Computed values

We ran transition-state theory on ωB97M-V//r²SCAN+rVV10 on (cyclopentadienyl)tris(dimethylamido)hafnium adsorbed on a full inhibitor layer of butanoic acid (bound by nPrCOOH + OH* → C4H7O2* + H2O; 3.4 per nm²), less one molecule per cell, on amorphous SiO2 with 4.1 OH/nm² (1.45 nm² supercell) (remark: not checked against measurements; one patch of a glass that a learned potential made; the slab has a lower form; with estimated vibrations) and found that its Arrhenius desorption activation energy of the intact molecule at 250 °C is 1.20 eV, its log10 of the rate constant for non-dissociative desorption in s⁻¹ at 150 °C is 4.8, its log10 of the rate constant for non-dissociative desorption in s⁻¹ at 250 °C is 7.6 and its log10 of the rate constant for non-dissociative desorption in s⁻¹ at 350 °C is 9.4.